{"formula": "NiPtF6", "sg": "R-3", "xc": "DFT-r2SCAN", "remark": "without scattering by spins", "lattice thermal conductivity along a at 300 K by the Boltzmann equation in r2SCAN [W/(m K)]": 10.66, "lattice thermal conductivity along b at 300 K by the Boltzmann equation in r2SCAN [W/(m K)]": 10.66, "lattice thermal conductivity along c at 300 K by the Boltzmann equation in r2SCAN [W/(m K)]": 14.86, "mean lattice thermal conductivity with one isotope of each element at 300 K by the Boltzmann equation in r2SCAN [W/(m K)]": 12.11, "lattice thermal conductivity in its best direction at 300 K by the Boltzmann equation in r2SCAN [W/(m K)]": 14.86}
{"formula": "Cd3BeS4", "sg": "I-42m", "xc": "DFT-r2SCAN", "lattice thermal conductivity along a at 300 K by the Boltzmann equation in r2SCAN [W/(m K)]": 6.72, "lattice thermal conductivity along b at 300 K by the Boltzmann equation in r2SCAN [W/(m K)]": 6.72, "lattice thermal conductivity along c at 300 K by the Boltzmann equation in r2SCAN [W/(m K)]": 5.89, "free path beyond which half of the heat is carried at 300 K by the Boltzmann equation in r2SCAN [nm]": 149.3, "mean lattice thermal conductivity with one isotope of each element at 300 K by the Boltzmann equation in r2SCAN [W/(m K)]": 6.64, "share of the heat-carrying phonons' scattering that is by four-phonon collisions at 300 K by the Boltzmann equation in r2SCAN [%]": 14.6}
{"formula": "HgIn2GeAs4", "sg": "I-42m", "xc": "r²SCAN+rVV10", "remark": "without scattering by electrons; metallic, and in good metals electrons carry most of the heat; the lattice part leaves out scattering by electrons, so may be too high", "lattice thermal conductivity along a at 300 K by the Boltzmann equation in r2SCAN [W/(m K)]": 3.46, "lattice thermal conductivity along b at 300 K by the Boltzmann equation in r2SCAN [W/(m K)]": 3.46, "lattice thermal conductivity along c at 300 K by the Boltzmann equation in r2SCAN [W/(m K)]": 3.31, "mean lattice thermal conductivity with one isotope of each element at 300 K by the Boltzmann equation in r2SCAN [W/(m K)]": 3.42, "lattice thermal conductivity in its best direction at 300 K by the Boltzmann equation in r2SCAN [W/(m K)]": 3.46}
{"formula": "CuHg2GaTe4", "sg": "I-42m", "xc": "r²SCAN+rVV10", "remark": "without scattering by electrons", "lattice thermal conductivity along a at 300 K by the Boltzmann equation in r2SCAN [W/(m K)]": 1.56, "lattice thermal conductivity along b at 300 K by the Boltzmann equation in r2SCAN [W/(m K)]": 1.56, "lattice thermal conductivity along c at 300 K by the Boltzmann equation in r2SCAN [W/(m K)]": 0.94, "mean lattice thermal conductivity with one isotope of each element at 300 K by the Boltzmann equation in r2SCAN [W/(m K)]": 1.36, "lattice thermal conductivity in its best direction at 300 K by the Boltzmann equation in r2SCAN [W/(m K)]": 1.56}
{"formula": "CdI2-type SiS2", "sg": "P-3m1", "xc": "r²SCAN+rVV10", "lattice thermal conductivity along a at 300 K by the Boltzmann equation in r2SCAN [W/(m K)]": 35.53, "lattice thermal conductivity along b at 300 K by the Boltzmann equation in r2SCAN [W/(m K)]": 35.53, "lattice thermal conductivity along c at 300 K by the Boltzmann equation in r2SCAN [W/(m K)]": 2.90, "free path beyond which half of the heat is carried at 300 K by the Boltzmann equation in r2SCAN [nm]": 29.9, "mean lattice thermal conductivity with one isotope of each element at 300 K by the Boltzmann equation in r2SCAN [W/(m K)]": 24.99, "share of the heat-carrying phonons' scattering that is by four-phonon collisions at 300 K by the Boltzmann equation in r2SCAN [%]": 4.0}
{"formula": "La3In5O12", "sg": "Ia-3d", "xc": "DFT-r2SCAN", "lattice thermal conductivity along a at 300 K by the Boltzmann equation in r2SCAN [W/(m K)]": 4.19, "lattice thermal conductivity along b at 300 K by the Boltzmann equation in r2SCAN [W/(m K)]": 4.19, "lattice thermal conductivity along c at 300 K by the Boltzmann equation in r2SCAN [W/(m K)]": 4.19, "free path beyond which half of the heat is carried at 300 K by the Boltzmann equation in r2SCAN [nm]": 86.5, "mean lattice thermal conductivity with one isotope of each element at 300 K by the Boltzmann equation in r2SCAN [W/(m K)]": 4.57, "share of the heat-carrying phonons' scattering that is by four-phonon collisions at 300 K by the Boltzmann equation in r2SCAN [%]": 3.8}
{"formula": "PbFCl-type NdSeF", "xc": "DFT-r2SCAN", "lattice thermal conductivity along a at 300 K by the Boltzmann equation in r2SCAN [W/(m K)]": 4.77, "lattice thermal conductivity along b at 300 K by the Boltzmann equation in r2SCAN [W/(m K)]": 4.77, "lattice thermal conductivity along c at 300 K by the Boltzmann equation in r2SCAN [W/(m K)]": 3.85, "free path beyond which half of the heat is carried at 300 K by the Boltzmann equation in r2SCAN [nm]": 16.3, "mean lattice thermal conductivity with one isotope of each element at 300 K by the Boltzmann equation in r2SCAN [W/(m K)]": 4.53, "share of the heat-carrying phonons' scattering that is by four-phonon collisions at 300 K by the Boltzmann equation in r2SCAN [%]": 6.1}
{"formula": "CuCdGaS3", "sg": "Cm", "xc": "r²SCAN+rVV10", "lattice thermal conductivity along a at 300 K by the Boltzmann equation in r2SCAN [W/(m K)]": 5.65, "lattice thermal conductivity along b at 300 K by the Boltzmann equation in r2SCAN [W/(m K)]": 7.38, "lattice thermal conductivity along c at 300 K by the Boltzmann equation in r2SCAN [W/(m K)]": 5.31, "free path beyond which half of the heat is carried at 300 K by the Boltzmann equation in r2SCAN [nm]": 110.6, "mean lattice thermal conductivity with one isotope of each element at 300 K by the Boltzmann equation in r2SCAN [W/(m K)]": 6.31, "share of the heat-carrying phonons' scattering that is by four-phonon collisions at 300 K by the Boltzmann equation in r2SCAN [%]": 20.0}
{"formula": "Mg3MoN4", "sg": "Pmn2_1", "xc": "r²SCAN+rVV10", "lattice thermal conductivity along a at 300 K by the Boltzmann equation in r2SCAN [W/(m K)]": 41.63, "lattice thermal conductivity along b at 300 K by the Boltzmann equation in r2SCAN [W/(m K)]": 33.54, "lattice thermal conductivity along c at 300 K by the Boltzmann equation in r2SCAN [W/(m K)]": 43.67, "free path beyond which half of the heat is carried at 300 K by the Boltzmann equation in r2SCAN [nm]": 144.4, "mean lattice thermal conductivity with one isotope of each element at 300 K by the Boltzmann equation in r2SCAN [W/(m K)]": 42.78, "share of the heat-carrying phonons' scattering that is by four-phonon collisions at 300 K by the Boltzmann equation in r2SCAN [%]": 2.4}
{"formula": "Ba4SiAs4", "sg": "P-43n", "xc": "r²SCAN+rVV10", "lattice thermal conductivity along a at 300 K by the Boltzmann equation in r2SCAN [W/(m K)]": 1.44, "lattice thermal conductivity along b at 300 K by the Boltzmann equation in r2SCAN [W/(m K)]": 1.44, "lattice thermal conductivity along c at 300 K by the Boltzmann equation in r2SCAN [W/(m K)]": 1.44, "free path beyond which half of the heat is carried at 300 K by the Boltzmann equation in r2SCAN [nm]": 71.0, "mean lattice thermal conductivity with one isotope of each element at 300 K by the Boltzmann equation in r2SCAN [W/(m K)]": 1.45, "share of the heat-carrying phonons' scattering that is by four-phonon collisions at 300 K by the Boltzmann equation in r2SCAN [%]": 2.9}
{"formula": "Ca2NCl", "sg": "R-3m", "xc": "DFT-r2SCAN", "lattice thermal conductivity along a at 300 K by the Boltzmann equation in r2SCAN [W/(m K)]": 9.01, "lattice thermal conductivity along b at 300 K by the Boltzmann equation in r2SCAN [W/(m K)]": 9.01, "lattice thermal conductivity along c at 300 K by the Boltzmann equation in r2SCAN [W/(m K)]": 4.06, "free path beyond which half of the heat is carried at 300 K by the Boltzmann equation in r2SCAN [nm]": 14.3, "mean lattice thermal conductivity with one isotope of each element at 300 K by the Boltzmann equation in r2SCAN [W/(m K)]": 7.67, "share of the heat-carrying phonons' scattering that is by four-phonon collisions at 300 K by the Boltzmann equation in r2SCAN [%]": 10.9}
{"formula": "Zn2Ge2AsP3", "sg": "C2", "xc": "DFT-r2SCAN", "lattice thermal conductivity along a at 300 K by the Boltzmann equation in r2SCAN [W/(m K)]": 27.23, "lattice thermal conductivity along b at 300 K by the Boltzmann equation in r2SCAN [W/(m K)]": 26.57, "lattice thermal conductivity along c at 300 K by the Boltzmann equation in r2SCAN [W/(m K)]": 28.75, "free path beyond which half of the heat is carried at 300 K by the Boltzmann equation in r2SCAN [nm]": 357.1, "mean lattice thermal conductivity with one isotope of each element at 300 K by the Boltzmann equation in r2SCAN [W/(m K)]": 29.41, "share of the heat-carrying phonons' scattering that is by four-phonon collisions at 300 K by the Boltzmann equation in r2SCAN [%]": 7.2}
{"formula": "MgHgSn2As4", "sg": "I-4", "xc": "r²SCAN+rVV10", "lattice thermal conductivity along a at 300 K by the Boltzmann equation in r2SCAN [W/(m K)]": 2.50, "lattice thermal conductivity along b at 300 K by the Boltzmann equation in r2SCAN [W/(m K)]": 2.50, "lattice thermal conductivity along c at 300 K by the Boltzmann equation in r2SCAN [W/(m K)]": 2.10, "free path beyond which half of the heat is carried at 300 K by the Boltzmann equation in r2SCAN [nm]": 61.5, "mean lattice thermal conductivity with one isotope of each element at 300 K by the Boltzmann equation in r2SCAN [W/(m K)]": 2.39, "share of the heat-carrying phonons' scattering that is by four-phonon collisions at 300 K by the Boltzmann equation in r2SCAN [%]": 27.8}
{"formula": "Al2SiTe", "sg": "I-42d", "xc": "r²SCAN+rVV10", "lattice thermal conductivity along a at 300 K by the Boltzmann equation in r2SCAN [W/(m K)]": 16.62, "lattice thermal conductivity along b at 300 K by the Boltzmann equation in r2SCAN [W/(m K)]": 16.62, "lattice thermal conductivity along c at 300 K by the Boltzmann equation in r2SCAN [W/(m K)]": 14.95, "free path beyond which half of the heat is carried at 300 K by the Boltzmann equation in r2SCAN [nm]": 196.1, "mean lattice thermal conductivity with one isotope of each element at 300 K by the Boltzmann equation in r2SCAN [W/(m K)]": 16.87, "share of the heat-carrying phonons' scattering that is by four-phonon collisions at 300 K by the Boltzmann equation in r2SCAN [%]": 8.3}
{"formula": "Cu2ZnGeSeS3", "sg": "Cm", "xc": "DFT-r2SCAN", "lattice thermal conductivity along a at 300 K by the Boltzmann equation in r2SCAN [W/(m K)]": 7.85, "lattice thermal conductivity along b at 300 K by the Boltzmann equation in r2SCAN [W/(m K)]": 6.84, "lattice thermal conductivity along c at 300 K by the Boltzmann equation in r2SCAN [W/(m K)]": 7.05, "free path beyond which half of the heat is carried at 300 K by the Boltzmann equation in r2SCAN [nm]": 203.0, "mean lattice thermal conductivity with one isotope of each element at 300 K by the Boltzmann equation in r2SCAN [W/(m K)]": 7.22, "share of the heat-carrying phonons' scattering that is by four-phonon collisions at 300 K by the Boltzmann equation in r2SCAN [%]": 13.1}
{"formula": "SrCuAs", "sg": "P6_3/mmc", "xc": "DFT-r2SCAN", "lattice thermal conductivity along a at 300 K by the Boltzmann equation in r2SCAN [W/(m K)]": 6.06, "lattice thermal conductivity along b at 300 K by the Boltzmann equation in r2SCAN [W/(m K)]": 6.06, "lattice thermal conductivity along c at 300 K by the Boltzmann equation in r2SCAN [W/(m K)]": 4.20, "free path beyond which half of the heat is carried at 300 K by the Boltzmann equation in r2SCAN [nm]": 24.5, "mean lattice thermal conductivity with one isotope of each element at 300 K by the Boltzmann equation in r2SCAN [W/(m K)]": 5.49, "share of the heat-carrying phonons' scattering that is by four-phonon collisions at 300 K by the Boltzmann equation in r2SCAN [%]": 7.2}
{"formula": "Er2Sn2O7", "sg": "Fd-3m", "xc": "DFT-r2SCAN", "lattice thermal conductivity along a at 300 K by the Boltzmann equation in r2SCAN [W/(m K)]": 3.13, "lattice thermal conductivity along b at 300 K by the Boltzmann equation in r2SCAN [W/(m K)]": 3.13, "lattice thermal conductivity along c at 300 K by the Boltzmann equation in r2SCAN [W/(m K)]": 3.13, "free path beyond which half of the heat is carried at 300 K by the Boltzmann equation in r2SCAN [nm]": 47.0, "mean lattice thermal conductivity with one isotope of each element at 300 K by the Boltzmann equation in r2SCAN [W/(m K)]": 3.15, "share of the heat-carrying phonons' scattering that is by four-phonon collisions at 300 K by the Boltzmann equation in r2SCAN [%]": 14.0}
{"formula": "NaInS2", "sg": "R-3m", "xc": "DFT-r2SCAN", "lattice thermal conductivity along a at 300 K by the Boltzmann equation in r2SCAN [W/(m K)]": 3.37, "lattice thermal conductivity along b at 300 K by the Boltzmann equation in r2SCAN [W/(m K)]": 3.37, "lattice thermal conductivity along c at 300 K by the Boltzmann equation in r2SCAN [W/(m K)]": 1.90, "free path beyond which half of the heat is carried at 300 K by the Boltzmann equation in r2SCAN [nm]": 12.0, "mean lattice thermal conductivity with one isotope of each element at 300 K by the Boltzmann equation in r2SCAN [W/(m K)]": 2.88, "share of the heat-carrying phonons' scattering that is by four-phonon collisions at 300 K by the Boltzmann equation in r2SCAN [%]": 9.4}
{"formula": "RbK2Ag3P2", "sg": "R-3m", "xc": "r²SCAN+rVV10", "lattice thermal conductivity along a at 300 K by the Boltzmann equation in r2SCAN [W/(m K)]": 1.31, "lattice thermal conductivity along b at 300 K by the Boltzmann equation in r2SCAN [W/(m K)]": 1.31, "lattice thermal conductivity along c at 300 K by the Boltzmann equation in r2SCAN [W/(m K)]": 1.32, "free path beyond which half of the heat is carried at 300 K by the Boltzmann equation in r2SCAN [nm]": 19.2, "mean lattice thermal conductivity with one isotope of each element at 300 K by the Boltzmann equation in r2SCAN [W/(m K)]": 1.32, "share of the heat-carrying phonons' scattering that is by four-phonon collisions at 300 K by the Boltzmann equation in r2SCAN [%]": 18.0}
{"formula": "Cd4Te3S", "sg": "R3m", "xc": "DFT-r2SCAN", "lattice thermal conductivity along a at 300 K by the Boltzmann equation in r2SCAN [W/(m K)]": 3.40, "lattice thermal conductivity along b at 300 K by the Boltzmann equation in r2SCAN [W/(m K)]": 3.40, "lattice thermal conductivity along c at 300 K by the Boltzmann equation in r2SCAN [W/(m K)]": 3.29, "free path beyond which half of the heat is carried at 300 K by the Boltzmann equation in r2SCAN [nm]": 119.1, "mean lattice thermal conductivity with one isotope of each element at 300 K by the Boltzmann equation in r2SCAN [W/(m K)]": 3.40, "share of the heat-carrying phonons' scattering that is by four-phonon collisions at 300 K by the Boltzmann equation in r2SCAN [%]": 28.0}
{"formula": "Cd5Te4S", "sg": "R3m", "xc": "DFT-r2SCAN", "lattice thermal conductivity along a at 300 K by the Boltzmann equation in r2SCAN [W/(m K)]": 3.66, "lattice thermal conductivity along b at 300 K by the Boltzmann equation in r2SCAN [W/(m K)]": 3.66, "lattice thermal conductivity along c at 300 K by the Boltzmann equation in r2SCAN [W/(m K)]": 3.51, "free path beyond which half of the heat is carried at 300 K by the Boltzmann equation in r2SCAN [nm]": 138.6, "mean lattice thermal conductivity with one isotope of each element at 300 K by the Boltzmann equation in r2SCAN [W/(m K)]": 3.65, "share of the heat-carrying phonons' scattering that is by four-phonon collisions at 300 K by the Boltzmann equation in r2SCAN [%]": 28.9}
{"formula": "Sr2LuBiO6", "sg": "P2_1/c", "xc": "DFT-r2SCAN", "lattice thermal conductivity along a at 300 K by the Boltzmann equation in r2SCAN [W/(m K)]": 3.79, "lattice thermal conductivity along b at 300 K by the Boltzmann equation in r2SCAN [W/(m K)]": 3.69, "lattice thermal conductivity along c at 300 K by the Boltzmann equation in r2SCAN [W/(m K)]": 3.83, "free path beyond which half of the heat is carried at 300 K by the Boltzmann equation in r2SCAN [nm]": 38.2, "mean lattice thermal conductivity with one isotope of each element at 300 K by the Boltzmann equation in r2SCAN [W/(m K)]": 3.81, "share of the heat-carrying phonons' scattering that is by four-phonon collisions at 300 K by the Boltzmann equation in r2SCAN [%]": 9.6}
{"formula": "ZrSiO4", "sg": "I41/amd", "xc": "DFT-r2SCAN", "lattice thermal conductivity along a at 300 K by the Boltzmann equation in r2SCAN [W/(m K)]": 20.20, "lattice thermal conductivity along b at 300 K by the Boltzmann equation in r2SCAN [W/(m K)]": 20.20, "lattice thermal conductivity along c at 300 K by the Boltzmann equation in r2SCAN [W/(m K)]": 24.16, "free path beyond which half of the heat is carried at 300 K by the Boltzmann equation in r2SCAN [nm]": 54.7, "mean lattice thermal conductivity with one isotope of each element at 300 K by the Boltzmann equation in r2SCAN [W/(m K)]": 21.94, "share of the heat-carrying phonons' scattering that is by four-phonon collisions at 300 K by the Boltzmann equation in r2SCAN [%]": 4.0, "lab value": "thermal conductivity = 0.0401 W/(cm K) (zircon, single crystal, in the basal plane, 318.7 K, natural crystal with some impurity), thermal conductivity = 4.05 W/(m K) (zircon, single crystal, along c, 311 K, natural mineral, high vacuum apparatus)"}
{"formula": "Mo3Zn3N", "sg": "Fd-3m", "xc": "DFT-r2SCAN", "remark": "without scattering by electrons; metallic, and in good metals electrons carry most of the heat; the lattice part leaves out scattering by electrons, so may be too high", "lattice thermal conductivity along a at 300 K by the Boltzmann equation in r2SCAN [W/(m K)]": 8.92, "lattice thermal conductivity along b at 300 K by the Boltzmann equation in r2SCAN [W/(m K)]": 8.92, "lattice thermal conductivity along c at 300 K by the Boltzmann equation in r2SCAN [W/(m K)]": 8.92, "mean lattice thermal conductivity with one isotope of each element at 300 K by the Boltzmann equation in r2SCAN [W/(m K)]": 10.74, "lattice thermal conductivity in its best direction at 300 K by the Boltzmann equation in r2SCAN [W/(m K)]": 8.92}